At the r2SCAN level, Th3Ni3Sn4(321) surface (space group I-43d) (no spin) shows a γ_surf of 1.27 J/m^2.
According to DD-r2SCANH, K2LiVO4 (space group C2/m) has a smallest vertical gap relative to the band gap Eg, both from DD-r2SCANH of 0.06 eV.